Computed values

formula & case & theory & remark & result \\
\hline
Ne + Se system (two neutral atoms in free space) & neon projectile, selenium target at rest, energies in the laboratory system, classical scattering by the repulsive branch of the lowest state identified & scalar-relativistic r2SCAN & not checked against measurements & nuclear stopping cross section (at 126 eV) 112 eV Å²; nuclear stopping cross section (at 377 eV) 204 eV Å²; nuclear stopping cross section (at 1256 eV) 329 eV Å²; nuclear stopping cross section (at 3767 eV) 446 eV Å² \\
Li + Kr system (two neutral atoms in free space) & krypton projectile, lithium target at rest, energies in the laboratory system, classical scattering by the repulsive branch of the lowest state identified & scalar-relativistic r2SCAN & not checked against measurements & nuclear stopping cross section (at 1307 eV) 381 eV Å²; nuclear stopping cross section (at 3922 eV) 549 eV Å²; nuclear stopping cross section (at 13075 eV) 730 eV Å²; nuclear stopping cross section (at 39224 eV) 793 eV Å² \\
He + Pt system (two neutral atoms in free space) & platinum projectile, helium target at rest, energies in the laboratory system, classical scattering by the repulsive branch of the lowest state identified & scalar-relativistic r2SCAN & not checked against measurements & nuclear stopping cross section (at 4974 eV) 326 eV Å²; nuclear stopping cross section (at 14922 eV) 534 eV Å²; nuclear stopping cross section (at 49739 eV) 786 eV Å²; nuclear stopping cross section (at 149218 eV) 948 eV Å² \\
an isolated pair of neutral H and Hg atoms & lowest electronic state found, classical scattering by the repulsive part of the potential, Hg striking H at rest, by laboratory energy & scalar-relativistic r2SCAN & not checked against measurements & nuclear stopping cross section (at 20000 eV) 244 eV Å²; nuclear stopping cross section (at 60000 eV) 366 eV Å²; nuclear stopping cross section (at 200000 eV) 476 eV Å²; nuclear stopping cross section (at 600000 eV) 524 eV Å² \\